Calculated properties

According to HISS, the Hᵢ–Sn_Hf center in monoclinic HfO₂ (space group No. 14) (total magnetization (μB): 1 for q = -2, 0 for q = -3) (remark: one charge is never the lowest (negative U); the pair isn't bound at some charges) has a configuration-coordinate difference ΔQ between the q = -2 and q = -3 equilibrium geometries of 3.10 amu^½ Å and a maximum atomic displacement between charge states -2 and -3 of 0.39 Å. At the rev-vdW-DF2 level, the reaction SiClI* → SiCl* + I* on Sc/Si-terminated ScSi(010) (axes c < a < b) shows a silicon-iodine distance in the activated complex (bond being broken) of 3.23 Å, a magnitude of the TS imaginary frequency with the slab atoms held fixed of 57 cm-1, a net atomic Bader charges summed over the adsorbate in the transition state of -1.33 e and a ΔE_ZPE‡ for the forward reaction of -0.01 eV. According to r2SCAN, the Geᵢ defect in Nb₄N₃ (space group No. 139) (remark: not checked against measurements) has a Ge defect formation energy (reference: elemental bulk Ge) of 3.74 eV. According to HSE06, Si on Hf's site near the interface of HfO2 on Si(001) (2.4 Å into the amorphous HfO2 from interface 2, the lower (001) face of Si against HfO2, at a site bonded to 7 O, Fermi level at the VBM of Si, against Si and hcp Hf) (remark: one site in one model; a hybrid's energy for a metal is a doubtful reference; not checked against measurements) has an E_f (q = 0) of 3.19 eV. At the HSE06 on r²SCAN+rVV10 geometries level, polar o-Hf₀.₅Zr₀.₅O₂ with 6.25% of the cations replaced by Lu and 1.56% of the O sites left vacant as compensation ((111) film, -2% biaxial strain, Hf₁₅Zr₁₅Lu₂O₆₃ SQS cell, homogeneous polarization switching via Pbcm with O crossing the cation planes) shows a calculated bandgap (at the transition state) of 4.68 eV. At the PBEsol level, diffusion of the pair of substitutional Ag and a vacancy on Al sites along the Σ5 (310)[001] symmetric tilt grain boundary in CsCl-type IrAl (remark: not checked against measurements) shows a migration barrier along [001] of 1.14 eV. According to a mean-field microkinetic model on RPBE//rev-vdW-DF2 (worse than guessing on published processes), Ni(PF₃)₄/SiH₃CH₃ thermal ALD of NiSi (Ni(PF₃)₄ dosed first) on Ni/Si-terminated NiSi(111) (doses: 10 Pa for 2 s then 100 Pa for 10 s, with 5 s purges) (remark: this model missed its lab check; saturation is unsure, as dense layers rebuild the surface; no growth of NiSi, with solid C favoured; that may be false, as this functional puts deposition too far uphill) has a net Ni loading per cycle at T = 300 °C of 0.013 atoms/nm² and a net Si loading per cycle at T = 300 °C of 0.015 atoms/nm². According to HISS, the Ag_Zr defect in baddeleyite (ZrO₂) (total spin moment of 1 μB in the +2 charge state and 0 μB in the +1 charge state, with a metastable structure in the +1 charge state) (remark: the same atoms are lower as another defect; the host itself traps this carrier about as well; this method missed its lab check) has a (+1/+2) double donor level above the valence band of 0.85 eV and a (+1/+2) double donor level below the conduction band of 5.29 eV. According to r²SCAN+rVV10, the band of the symmetric Ru-C stretch of CH bonded to two C and Ru (2 modes per cell) at the reacting site after the step RuCp2 → Ru(C5H5)* + C5H5* on bare Ru(0001) (1.0 nm² cell) (remark: the product may have lower forms) has an average length of the stretching bonds of 2.275 Å, a Cartesian IFC between the bonded atoms in the bond direction of 3.0 eV/Å² and a relative contribution of the named vibration to the band of 60 %. At the G0W0@ωB97X-D3(BJ)//ωB97X-D3(BJ) level, gaseous GeH(vinyl) (name: hydrido(vinyl)germanium) shows a vertical ionization energy from occupied level 1 (counted from the HOMO, degenerate levels as one) of 8.9 eV, a vertical ionization energy from occupied level 2 (counted from the HOMO, degenerate levels as one) of 10.7 eV, a vertical ionization energy from occupied level 3 (counted from the HOMO, degenerate levels as one) of 10.9 eV, a vertical ionization energy from occupied level 4 (counted from the HOMO, degenerate levels as one) of 14.0 eV, a vertical ionization energy from occupied level 5 (counted from the HOMO, degenerate levels as one) of 15.6 eV and a vertical ionization energy from occupied level 6 (counted from the HOMO, degenerate levels as one) of 16.9 eV. According to rev-vdW-DF2, the reaction COH* → OH* + C* on Hf/N-terminated HfN(100) has a carbon-oxygen distance in the activated complex (bond being broken) of 1.81 Å, a magnitude of the TS imaginary frequency with the slab atoms held fixed of 272 cm-1, a net atomic Bader charges summed over the adsorbate in the transition state of -0.72 e and a ΔE_ZPE‡ for the forward reaction of -0.04 eV. According to HSE06 on r²SCAN geometries, a Zn atom (bonded to 4 O at 1.93 to 2.06 Å) in non-crystalline In–Ga–Zn oxide with [In]:[Ga]:[Zn] = 1:1:2 (pristine structure from quench run 7) (remark: such values missed their lab check; a learned potential made the glass) has a ⁶⁷Zn quadrupolar coupling constant C_Q of 16.0 MHz. At the optB88-vdW//rev-vdW-DF2 level, the reaction Ni(tmeda)Cl₂* + AlH₂* → Ni(tmeda)Cl* + AlH₂Cl* on Al-terminated NiAl(100) (tmeda: tetramethylethylenediamine) (remark: the same calculation in rev-vdW-DF2 missed its lab check; the barrier may be too low, as DFT didn't follow the whole path; the barrier may be far too high, as the path may not begin at the reactant's lowest pose) shows an E_act vs. separately adsorbed reactants of 0.87 eV. According to rev-vdW-DF2, an ordered monolayer of the alkyne C8H6 (R-C≡CH → RCC* + ½ H2, R = phenyl) on bare Ir(111) (3.93 molecules per nm², 2 per cell) (remark: not checked against measurements) has a work function Φ of the uncoated substrate of 5.79 eV. At the DD-r²SCAN level, the Hᵢ–V_Si center in low quartz (SiO₂) (total spin moment of 1 μB in the -2 charge state and 0 μB in the -3 charge state, with a metastable structure in the -3 charge state) (remark: one charge is never the lowest (negative U); an unsure charge correction) shows a (-3/-2) triple acceptor level above the valence band of 7.52 eV and a (-3/-2) triple acceptor level below the conduction band of 3.06 eV. At the PBEsol on HSE06 geometries level, the Sr_Hf–C_O center in HfZrO₄ (space group No. 7) (polar orthorhombic phase, Hf and Zr in alternate (001) planes, charge -1, spin 1/2, on the O site with 2 Hf and 1 Zr at a mean 2.11 Å, about C1 symmetry, nucleus: Hf with 7 O at 1.99 to 2.60 Å and 1 C at 2.17 Å, 2.17 Å from the atom with the most spin) (remark: the isotropic part lacks core polarization) shows an isotropic hyperfine coupling constant of ¹⁷⁷Hf of 9.76 MHz and a dipolar ¹⁷⁷Hf hyperfine coupling constant T (A∥ = a_iso + 2T) of 3.48 MHz. At the r²SCAN on HSE06 geometries level, the Co_B defect in zinc-blende BN (charge -1, spin 3/2, about Td symmetry, nucleus: N with 3 B at 1.50 Å and 1 Co at 1.82 Å, 1.82 Å from the atom with the most spin, mean of 4 alike) shows a ¹⁴N NQCC of -2.02 MHz and an atomic spin population (Voronoi partitioning) of 0.107 electrons. At the ωB97M-V//ωB97X-D3(BJ) level, the reaction MgCl(NiPr₂)(g) → MgCl(g) + NiPr₂(g) (remark: not checked against measurements) shows a bond dissociation energy at 0 K of 3.13 eV. According to r2SCAN, migration of the Fe interstitial in Ti₃SiC₂ (space group No. 194) (remark: not checked against measurements) has a migration barrier within the (001) plane of 0.63 eV, an upper bound on the barrier to 3D long-range migration, E_m of 6.14 eV and a highest saddle-point energy along the Fe diffusion path relative to bulk Fe of 1.69 eV. At the LC-ωPBE-D3(BJ)/SMD//B3LYP-D4 level, aqueous-phase HF₂⁻ attack cleaving the B–O linkage of a B(OH)₂-OSi(OH)₃ cluster representing borosilicate glass (1 M etchant, 4 more waters treated explicitly, associative channel) (remark: this method missed its lab check) shows a relative Gibbs energy of the pre-reactive complex (25 °C, separated reactants as zero) of 6.4 kJ mol⁻¹, a free energy of TS1 (B–F formation with H transfer) relative to the isolated reactants at 25 °C of 40.9 kJ mol⁻¹, a Gibbs free energy of the intermediate (adduct) relative to the separated reactants at 25 °C of 3.3 kJ mol⁻¹, a Gibbs free energy ΔG at 25 °C of the second transition state, in which the B–O bond breaks and H is transferred, referenced to infinitely separated reactants of 38.3 kJ mol⁻¹ and a Gibbs free energy change from the separated reactants to the product complex at 25 °C of 18.9 kJ mol⁻¹. At the r²SCAN+rVV10 level, the band of the scissor of CH2 bonded to C and N (mixed with the antisymmetric deformation of CH3 bonded to C; the higher in wavenumber of 2 such; one mode per cell) at the reacting site before the step N-Hf(NH2)(NEtMe)2* + NH3 → N-Hf(NH2)2(NEtMe)* + HNEtMe (earlier: Hf(NEtMe)4 binds at N-H and loses NEtMe as HNEtMe, then NH3 replaces the grafted group's NEtMe with NH2, releasing HNEtMe) on β-Si₃N₄(0001) with 6.0 NH₂/nm² and 6.0 NH/nm² (1.5 nm² surface cell) (remark: such values missed their lab check in r2SCAN+rVV10) shows a harmonic vibrational frequency of 1503 cm-1 and a ν̃_harm with H replaced by ²H of 1104 cm-1. At the optB88-vdW//rev-vdW-DF2 level, the reaction CH3OH* → CH2OH* + H* on Rh(211) precovered with 1.7 hfac per nm² (1.78 nm² cell, hfac: hexafluoroacetylacetonate) (remark: the same calculation in rev-vdW-DF2 missed its lab check on clean surfaces' barriers; the layer has a lower arrangement that the search missed; the layer rearranges into a higher form than its reference, and a lower one may exist; the search may have missed a lower arrangement of the layer; the clean surface's cell may differ in width) shows a transition-state energy relative to that on the clean surface, both referenced to the gas phase of -0.30 eV. According to r²SCAN+rVV10, tetragonal (P42/nmc) ZrO2 with Mg on 3.12% of the cation sites, compensating vacancies on 1.56% of the O sites and uncompensated vacancies on 3.12% of the O sites (stress-free, one quasi-random Zr31MgO61 cell) (remark: this method missed its lab check) has a total energy difference with respect to the polar Pca2_1 polymorph of 10.0 meV per formula unit. According to PBEsol on rescaled r²SCAN geometries, the Bᵢ defect in Ta₂AlC (space group No. 194) (B_C plus the kicked-out C atom, p_B₂H₆ = p_H₂ = 1 bar, competing compounds not considered) (remark: not checked against measurements; the lowest interstitial has a host atom off its site, which may take a high barrier to reach; in the undisturbed crystal it would dissolve less, bind to vacancies more strongly and perhaps move faster) has a log10 of the boron solubility (atoms per host atom) at 100 °C of -9.1 and a log10 of the boron solubility (atoms per host atom) at 400 °C of -2.8. At the r2SCAN level, F on O's site in amorphous Ga-Zn oxide (Ga:Zn = 1:5) (at an O site originally bonded to Zn at 1.88 Å, Zn at 1.90 Å, Ga at 1.98 Å) (remark: a learned potential made the glass; not checked against measurements; one site in one model) shows a Fermi level, counted upwards from the conduction band minimum, at which the ion takes two electrons and parts into a neutral O vacancy and a distant ion (charge +1) of 0.61 eV. According to r²SCAN+rVV10, wurtzite AlN with Zn on 16.7% of the cation sites and Zr on 16.7% of the cation sites ((0001) film at +2% biaxial strain, one quasi-random Al32Zn8Zr8N48 cell, uniform polarization reversal through the layered hexagonal structure) has a volume per cation at the transition state of 21.14 Å3, an axial ratio c/a of the saddle-point configuration of 1.377 and a calculated bandgap (at the transition state) of 0.89 eV. According to optB88-vdW//rev-vdW-DF2, the reaction 11/3 Ni2Al3(s) + Ni(tmeda)Cl2(g) → 25/3 NiAl(s) + 2 AlN(s) + 2 C(s) + 1/3 [AlCl3]2(g) + 4 CH4(g) (tmeda: tetramethylethylenediamine) (remark: this method missed its lab check, putting depositions too far uphill) has a ΔE_rxn (electronic) of -9.76 eV, a reaction free energy at 200 °C with each gas at 1 bar of -12.56 eV, a reaction free energy at 300 °C with each gas at 1 bar of -13.05 eV and a reaction free energy at 400 °C with each gas at 1 bar of -13.54 eV. According to RPBE ΔSCF on r²SCAN+rVV10 geometries, a C atom (bonded to 2 H and 2 C; one of 2 alike) of intact adsorbed BuSH on clean RuAl(110) (θ = 1.00 nm⁻²) (remark: not checked against measurements; at best metastable, as a reacted form is lower; the hole is probably overscreened in this small cell; a charge-transfer final state, so the main line may lie higher) has a core-level C 1s binding-energy shift (relative to C bonded to 2 H and 2 C in gaseous BuSH, the higher in binding energy of 2 such, after adding the adsorbate-free surface's work function) of -0.58 eV. At the HSE06 on r²SCAN geometries level, an In atom (bonded to 6 O; 3.58 Å from the defect) at interstitial H (charge +1; as a hydroxyl; nearest metals Ga at 2.3 Å, In at 2.7 Å, In at 2.7 Å, In at 2.9 Å and In at 2.9 Å) in non-crystalline In–Ga–Zn oxide with [In]:[Ga]:[Zn] = 3:1:2 (remark: such values missed their lab check, which had only other elements; a learned potential made the glass; includes a lasting rearrangement of the glass) shows a ¹¹⁵In NQCC (C_Q) of -121 MHz. According to r²SCAN on HSE06 geometries, the Sc_Al–C_N center in AlN (charge 0, spin 1/2, about C3v symmetry, nucleus: Sc with 3 N at 2.04 to 2.05 Å and 1 C at 2.12 Å, part of the defect, 2.12 Å from the atom with the most spin) (remark: not checked against measurements) has an e²qQ/h of ⁴⁵Sc of -26.6 MHz. At the ωB97M-V/SMD//B3LYP-D4 with no outer waters level, aqueous [Cr(C2H4NO2)(OH)(H2O)3]⁺ (octahedral, quartet, ligand bound by 1 amine N and 1 carboxyl O; ligand, in any protonation state: glycinate) shows a Wiberg bond index between Cr and the carboxyl O of the ligand of 0.37, a Cr-N(amine) bond order (Wiberg) of 0.41, a Cr–OH Wiberg bond index of 0.62, a smallest Wiberg bond order among the Cr–OH2 bonds of 0.28 and a largest Wiberg index between chromium and any aqua ligand of 0.32. At the HSE06 level, the Be_C–Be_C center in C (space group No. 227) (charge 0, spin 1, about C3v symmetry, nucleus: C with 4 C at 1.54 to 1.55 Å, 2.46 Å from the atom with the most spin, mean of 3 alike) shows a smallest-magnitude principal component of the carbon-13 HFC tensor of 4.01 MHz, an intermediate-magnitude principal value of the ¹³C hyperfine tensor of 4.12 MHz, a ¹³C hyperfine tensor eigenvalue with the largest absolute value of 9.29 MHz and a core spin-polarisation contribution to the ¹³C Fermi contact term of -1.78 MHz.